Computed values

compound & case & method & remark & result \\
\hline
wurtzite Al0.67Sc0.33N with B on 16.7% of the cation sites & (0001) film at -3% biaxial strain, one quasi-random Al24Sc16B8N48 cell, single domain & DFT-LDA & not checked against measurements & piezoelectric constant e33 1.72 C/m²; piezoelectric constant e31 -0.82 C/m²; piezoelectric constant e15 -0.41 C/m²; piezoelectric constant e31,f of a clamped film -1.77 C/m² \\
polar orthorhombic ZrO$_2$ (space group Pca2_1) with 6.25% of the cations replaced by Y and 6.25% by Ta & one Zr$_{28}$Y$_2$Ta$_2$O$_{64}$ quasi-random supercell as a single-domain (001) film, equibiaxial strain of +2%, Voigt axes set with 1 on the long axis and 3 on the polarization vector counted from the fluorite structure & DFT-LDA & not checked against measurements & piezoelectric constant e33 -2.36 C/m²; piezoelectric constant e31 -2.33 C/m²; piezoelectric constant e32 -1.93 C/m²; piezoelectric constant e15 -0.44 C/m²; piezoelectric constant e24 0.64 C/m² \\
polar orthorhombic ZrO$_2$ with both Ge substitution (3.12% of cation sites) and uncompensated O-site vacancies (3.12% of O sites) & σ = 0, Zr$_{31}$GeO$_{62}$ SQS (one configuration), monodomain, direction 1 = longest axis, direction 3 = +P defined from the fluorite structure & r2SCAN meta-GGA & not checked against measurements & piezoelectric constant e33 -1.44 C/m²; piezoelectric constant e31 -1.84 C/m²; piezoelectric constant e32 -2.00 C/m²; piezoelectric constant e15 -0.27 C/m²; piezoelectric constant e24 0.71 C/m² \\
polar orthorhombic ZrO$_2$ (space group Pca2_1) with 12.5% of the cations replaced by In and 12.5% by Ta & σ = 0, Zr$_{24}$In$_4$Ta$_4$O$_{64}$ SQS (one configuration), monodomain, direction 1 = longest axis, direction 3 = +P defined from the fluorite structure & DFT-LDA & not checked against measurements & piezoelectric constant e33 -1.87 C/m²; piezoelectric constant e31 -1.84 C/m²; piezoelectric constant e32 -1.68 C/m²; piezoelectric constant e15 -0.24 C/m²; piezoelectric constant e24 0.72 C/m² \\